Simulation summary

With PBEsol on HSE06 geometries, we obtain for Mg at the Al position paired with Ca at the Al position in sapphire (aluminum oxide) (charge -1, spin 1/2, about C1 symmetry, nucleus: Mg with 6 O at 1.91 to 2.21 Å, part of the defect, 1.99 Å from the atom with the most spin) a ²⁵Mg quadrupolar coupling constant C_Q of 6.91 MHz and a N↑ − N↓ in the atom's Voronoi cell of -0.001 electrons.
Calculations on Zr at the Mg position in rock-salt magnesium oxide (charge 0, spin 1, about D4h symmetry, nucleus: Mg with 6 O at 2.10 to 2.13 Å, 3.0 Å from the atom with the most spin, mean of 8 alike) with PBEsol on HSE06 geometries (remark: a mean over unlike nuclei or directions) yield a ²⁵Mg quadrupolar coupling constant C_Q of 1.23 MHz and a N↑ − N↓ in the atom's Voronoi cell of 0.020 electrons.